Simulation summary

Compound  Space group  Theory  Result
SrSnVO5  C2/c, no. 15  r2SCAN+U  ΔE to next VB (same spin) 2.21 eV
CuNi2(SeO3)2Cl2  C2/m, no. 12  r2SCAN+U+rVV10  ΔE to next VB (same spin) 0.23 eV
BiCuF6  Fm-3m, no. 225  r²SCAN  ΔE to next VB (same spin) 1.46 eV
C20H28CuN10O8  P-1, no. 2  r2SCAN+rVV10  ΔE to next VB (same spin) 0.35 eV; energy separation between the spin-up and spin-down valence-band maxima 0.29 eV
FeI3Br4  Imm2, no. 44  r2SCAN+U+rVV10  ΔE to next VB (same spin) 0.04 eV
AlMoO4  Cmmm, no. 65  r2SCAN+U  ΔE to next VB (same spin) 0.94 eV
NiPdF6  Fm-3m, no. 225  r2SCAN+U  ΔE to next VB (same spin) 0.00 eV
Ra3Mn2O8  R-3m  r2SCAN+U  ΔE to next VB (same spin) 0.06 eV
K3CeY2S6  C2/m  r2SCAN+rVV10  ΔE to next VB (same spin) 2.02 eV; energy separation between the spin-up and spin-down valence-band maxima 1.99 eV
LiFeV(PO4)2(OH)2  P1  r2SCAN+U  ΔE to next VB (same spin) 0.46 eV
CsCmW2O8  C2/c, no. 15  r²SCAN  ΔE to next VB (same spin) 0.00 eV
Ca5MnS6  C2/m, no. 12  r²SCAN  ΔE to next VB (same spin) 0.00 eV